Simulation summary

zinc-blende ZnTe, boron replacing tellurium (B_{Te}) | DD-RSH-CAM | shortest B–Zn separation, defect charge +1: 2.24 Å | B off-site displacement, q = +1: 0.77 Å | shortest B–Zn separation, defect charge 0: 2.10 Å | B off-site displacement, q = 0: 0.55 Å